DFT results

Cu_i at the core of the undissociated screw dislocation in indium phosphide InP [F-43m] (Burgers vector 1/2⟨110⟩, line along ⟨110⟩, core structure: glide set, reconstructed with a double period, one defect per 16.7 Å of line) was studied in DFT-r2SCAN (remark: not checked against measurements), where its +1/-1 charge-state transition energy at the dislocation core, referenced to the bulk valence band edge equals 0.82 eV.